Computed values

With GGA-PBEsol, we obtain for B20 MnSi (space group P213) (+2.25% biaxial strain in the (001) plane) a density of states within about 0.2 eV of the Fermi level of 0.675 states/eV per atom, a spin polarisation near the Fermi level of -43.47 %, a largest spin moment on one atom of 0.984 μB, an energy relative to the unstrained cell of 15.86 meV/atom and a mean in-plane stress, positive in tension of 9.732 GPa. When unstrained MnSi (cubic B20, P213) is measured, the ordered moment is 0.4 μB (for Mn, helimagnetic ordered state).

With HSE, we obtain for La2Ni3Ge (space group P-6m2) (+1% biaxial strain in (0001), no Poisson relaxation) a density of states within about 0.2 eV of the Fermi level of 0.437 states/eV per atom, an energy relative to the unstrained cell of 2.970 meV/atom and a mean in-plane stress, positive in tension of 2.275 GPa.

With r²SCAN, we obtain for ScAg2Ga (space group P4/mmm) (keeping the ScPd2Ga lattice) a density of states within about 0.2 eV of the Fermi level of 0.370 states/eV per atom, a mean Fermi velocity of 6.118 10⁵ m/s, a Drude plasma energy (mean over directions) of 5.449 eV, a Drude plasma energy (in the basal plane) of 5.959 eV, a Drude plasma energy (along c) of 4.248 eV and a resistivity times mean free path, ρλ (mean over directions) of 12.35 10⁻¹⁶ Ω m².

Calculations on In4AuSb5 (space group I-4) with HSE yield a density of states within about 0.2 eV of the Fermi level of 0.279 states/eV per atom.

With GGA-PBEsol, we obtain for AlB4N3P2 (space group Cm) a density of states within about 0.2 eV of the Fermi level of 0.161 states/eV per atom.

Calculations on Sc2Sn (space group P63/mmc) (keeping the Ti2Sn lattice) with MS0 yield a density of states within about 0.2 eV of the Fermi level of 1.176 states/eV per atom.

Calculations on TaPdS2 (space group P-6m2) with r²SCAN yield a density of states within about 0.2 eV of the Fermi level of 0.548 states/eV per atom, a mean Fermi velocity of 3.494 10⁵ m/s, a Drude plasma energy (mean over directions) of 3.365 eV, a Drude plasma energy (in the basal plane) of 3.432 eV, a Drude plasma energy (along c) of 3.227 eV and a resistivity times mean free path, ρλ (mean over directions) of 17.49 10⁻¹⁶ Ω m².

With AM05, we obtain for C54 TiSi2 (space group Fddd) ((001) biaxial strain, ε = -1.2%) a density of states within about 0.2 eV of the Fermi level of 0.364 states/eV per atom, an energy relative to the unstrained cell of 4.674 meV/atom and a mean in-plane stress, positive in tension of -4.758 GPa.